Formula  System  Functional  Remark  Conduction band minimum below the vacuum level [eV]
HfTiS2Se2  2D form  PBE  doubtful  5.6
SnSe2  sheet  HSE06  -  5.0
HfS2  2D form, uniaxial strain of +4% parallel to the shortest primitive vector  PBE  -  5.0
WSe2  2D form, in the WS2 lattice  HSE06  -  3.3
Sn3GeSSe7  sheet  PBE  doubtful  5.4
SnPt3S8  sheet  PBE  -  4.8
ordered WSe1.5Te0.5  2D form, biaxial in-plane strain ε = -1%  PBE  doubtful  3.7
GeS  2D form, uniaxial strain of +1.2% in the sheet plane, transverse to the shortest primitive vector  HSEsol  -  3.1
Bi2As2SeTe5  sheet, on the lattice of Bi2Sb2SeTe5  PBEsol  doubtful  4.7
GeBiSbSe4  2D form  PBEsol  -  4.9
Sn3HfSe8  2D form, biaxial in-plane strain ε = +1%  PBEsol  -  5.9
SnSe  sheet, +1% biaxial strain in its plane  WC  -  3.6